HSE06 predicts that tetragonal CsNaLiTaS4 in I-4 (at 1 GPa) has a computed smallest direct gap of 3.600 eV.
HSE06 predicts that SrHfCu4Al2 in P-6m2 (on the lattice of CaHfCu4Al2) has a DOS within ~0.2 eV of E_F of 0.368 states/eV per atom.
rVV10 predicts that Zn2MnI6 in P-31m has a conduction-band effective mass of 0.62 m_e.
r2SCAN predicts that rhombohedral YAlCO in R-3m has a conduction-band effective mass of 0.39 m_e.